Calculated properties

## dissociation of adsorbed CH₃CH₂CH₂ into adsorbed CH₃CH₂CH and H on Mo(110)
r2SCAN+rVV10//rev-vdW-DF2 results
remark: the same calculation in rev-vdW-DF2 missed its lab check
activation energy (Ea) relative to the adsorbed reactant state: 0.63 eV

## the reaction CoH(PF2)(PF3)* → CoH(PF3)* + PF2* on Al/Co-terminated CoAl(110)
r2SCAN+rVV10//rev-vdW-DF2 results
remark: the same calculation in rev-vdW-DF2 missed its lab check; the energy of spin polarization is rev-vdW-DF2's; may be too high, as its change with spin is borrowed; the slab's lower magnetic state isn't used
activation energy (Ea) relative to the adsorbed reactant state: 0.93 eV

## cyclo[CH(SiI₃)CHCHCHCH]* → cyclo[CH(SiI₂)CHCHCHCH]* + I* on Co/Si-terminated CoSi(100)
RPBE//rev-vdW-DF2 results
remark: the barrier may be too low, as DFT didn't follow the whole path
activation energy (Ea) relative to the adsorbed reactant state: 0.23 eV
apparent activation energy relative to the gas-phase reactant: -0.05 eV

## the reaction CHNH2* → CNH2* + H* on Ru/Si-terminated CsCl-type RuSi(110)
r2SCAN+rVV10//rev-vdW-DF2 results
remark: the same calculation in rev-vdW-DF2 missed its lab check
activation energy (Ea) relative to the adsorbed reactant state: 0.37 eV